Formula & Space group & System & Functional & Remark & Result \\
\hline
monoclinic gallium(III) oxide & - & Hf–vacancy defect pair (Hf_Ga–v_Ga), lowest-energy configuration for each charge state & DFT-r2SCAN & the supercell may bias an open shell's anisotropy; not checked against measurements & lowest principal value of the elastic dipole (positive if it expands the crystal) (charge 0) -0.2 eV; middle principal value of the elastic dipole (positive if it expands the crystal) (charge 0) 2.2 eV; highest principal value of the elastic dipole (positive if it expands the crystal) (charge 0) 10.2 eV \\
ordered In0.25Al0.75As & No. 215 & Pd on the In site, ordered alloy & DD-RSH-CAM & - & zero phonon line (electron capture at charge 0) 1.38 eV; relaxation energy (electron capture at charge 0) 0.20 eV; mean phonon energy (electron capture at charge 0) 28 meV; lower bound on the Huang Rhys factor (electron capture at charge 0) 7.0; classical barrier to nonradiative capture (electron capture at charge 0) 1.75 eV; emission peak if radiative (electron capture at charge 0) 1.18 eV \\